compound, symmetry, system, theory, remark, result
the reaction CHC(C)NCHC* → CCHNCC* + CH* on Ni(111), -, -, harmonic transition-state theory on optB88-vdW//rev-vdW-DF2, the same calculation in rev-vdW-DF2 missed its lab check on barriers, "base-10 logarithm of the forward reaction rate constant in s⁻¹ at 200 °C 6.3; base-10 logarithm of the forward reaction rate constant in s⁻¹ at 300 °C 7.5; base-10 logarithm of the forward reaction rate constant in s⁻¹ at 400 °C 8.4; log10 k_b (s⁻¹ per site, unit coverages) at 300 °C 4.7"
B2 ruthenium aluminide, Pm-3m, vanadium replacing Al, r²SCAN, not checked against measurements, "principal value of the isotropic elastic dipole tensor, P (positive = expansive) -0.2 eV"
amorphous 1:3:6 indium-gallium-zinc oxide, -, H that isn't a hydroxyl's at interstitial H (charge 0; with a neutral H atom or a hole on O), HSE06 on r²SCAN geometries, a learned potential made the glass; such forms are almost never the stable ones; some sites aren't minima in HSE06; most sites ionize in HSE06, ¹H hyperfine Fermi contact term (11-site average) 850 MHz; min a_iso(¹H) over 11 sites 379 MHz; isotropic ¹H HFCC (max. of 11 sites) 1200 MHz; 1σ width of the distribution of ¹H isotropic hyperfine couplings over 11 sites 241 MHz
"a-SiO2 (1 OH per 6 Si, Si36O75H6 supercell)", -, "one CH4 molecule, saddle point at a single cell's diffusion bottleneck, whose center is 0.54 Å from the closest atom of the guest-free glass, closest contact d(H–O) = 2.27 Å", r²SCAN+rVV10, the glass is a bond-switching model, "highest harmonic frequency of the guest (host atoms fixed) 3210 cm-1; harmonic wavenumber ν̃ of the 2nd highest guest mode in a rigid glass matrix 3160 cm-1; ω_harm of the guest (3rd highest mode, fixed host) 3140 cm-1; 4th highest harmonic frequency of the guest (host atoms fixed) 3040 cm-1; 5th highest harmonic frequency of the guest (host atoms fixed) 1550 cm-1; 6th highest harmonic frequency of the guest (host atoms fixed) 1550 cm-1"
otherwise H-saturated Si(110) surface, -, "cell's unreacted Si-H bonds (7, held in place) around the step SiHCl3(g) → SiHCl2* + Cl* (at two bonded surface atoms (bare Si and bare Si)), 1.3 nm² surface cell", PBEsol Born charges, "not checked against measurements; the product may have lower forms; rough, from few k-points", "combined infrared band strength of their stretches following the step, for polarisation normal to the surface 32 km/mol"
cubic OsAl, Pm-3m, 0.2 atomic percent excess aluminum, r²SCAN + transition-state theory with r²SCAN vibrations, this method missed its lab check on diffusion in compounds; uses lower magnetic states in which it wasn't relaxed; a lower path may exist, "Arrhenius activation energy of the mass-transport diffusion coefficient of complete formula units (not a tracer coefficient) at 300 °C 3.84 eV; log10 of the mass-transport (not tracer) diffusion coefficient of whole formula units in cm²/s at 100 °C -56.0; log10 of the mass-transport (not tracer) diffusion coefficient of whole formula units in cm²/s at 300 °C -37.9; log10 of the mass-transport (not tracer) diffusion coefficient of whole formula units in cm²/s at 400 °C -32.8; D_0 for net transport of whole formula units (not tracer) 9e-05 cm²/s; ΔV* for diffusion of whole formula units (net transport, not tracer) 1.01 atomic volumes"
MoCl5 + SiH2Cl2 → MoHCl4 + SiHCl3 (gas-phase ligand exchange), -, -, transition-state theory with Eckart tunneling on r²SCAN-D4//ωB97X-D3(BJ) (ωB97X-V for some structures), not checked against measurements, log10(k_∞/cm³ molecule⁻¹ s⁻¹) at 100 °C -21.8; log10(k_∞/cm³ molecule⁻¹ s⁻¹) at 200 °C -20.5; log10(k_∞/cm³ molecule⁻¹ s⁻¹) at 300 °C -19.6; log10(k_∞/cm³ molecule⁻¹ s⁻¹) at 400 °C -18.9
free pair of neutral magnesium and gallium atoms, -, "lowest electronic state found, positive when Ga carries the partial positive charge", scalar-relativistic r²SCAN, -, dipole moment μ at an interatomic distance of 1.8 Å -1.87 D; dipole moment μ at an interatomic distance of 2 Å -0.98 D; dipole moment μ at an interatomic distance of 2.2 Å -1.18 D; dipole moment μ at an interatomic distance of 2.4 Å -1.28 D; dipole moment μ at an interatomic distance of 2.6 Å -1.31 D
adatom-bearing Cu(111), -, "reaction Cu* + Hhfac(g) → Cu(hfac)(g) + 0.5 H2(g) at the added Cu atom (originally bonded to 3 Cu), 1.37 nm² supercell", RPBE//r²SCAN+rVV10, not checked against measurements, overall reaction energy per removed atom 1.02 eV
anatase titanium dioxide, I41/amd, "Sb replacing Ti, in the q = +1 charge state", r²SCAN, "such values missed their lab check, which had only other elements", "ΔE_B(Ti 2p) relative to the perfect crystal (initial state, mean of 4 atoms 3.1 Å from the defect centre) 0.07 eV; ΔE_B(Ti 2p) relative to the perfect crystal (initial state, mean of 4 atoms 3.8 Å from the defect centre) 0.10 eV"
the aqueous cleavage of the Si-O bond of SiF3-OSi(CH3)3 (a cluster model of a silylated oxide or low-k film) by water, -, "3 further explicit waters, in pure water, associative path", ωB97M-V/SMD//B3LYP-D4, this method missed its lab check; a lower path may exist, gas-phase ΔE_el part of the activation Gibbs energy at 25 °C 69.8 kJ/mol; continuum solvation component of the Gibbs free energy barrier at 25 °C -55.2 kJ/mol; vibrational zero-point term in the activation Gibbs energy at T = 25 °C 6.5 kJ/mol; thermal enthalpy contribution to ΔG‡ at 25 °C 1.7 kJ/mol; entropic barrier −TΔS‡ at 25 °C 42.5 kJ/mol
gas-phase dissociative electron attachment e⁻ + GeMe3Br → GeMe3 + Br⁻, -, -, ωB97M-V//ωB97X-D3(BJ), not checked against measurements, minimum energy thermochemically required for the reaction at 0 K 0.59 eV